formula  symmetry  method  remark  Na3CaYS4–Cu3CaYS4 mixing energy (P-43m endmembers as reference) [meV atom⁻¹]
NaCu2CaYS4  P-42m  PBEsol  doubtful: the cell and its end members may not have kept one structure  -33.87